Cu3NbTeSe3 (space group R3m) was studied in DFT (r2SCAN), where its electron Frohlich coupling equals 0.118, its electron polaron binding equals 3.4 meV, its electron polaron mass equals 1.1 m_e, its hole Frohlich coupling equals 0.087, its hole polaron binding equals 2.5 meV and its hole polaron mass equals 0.63 m_e.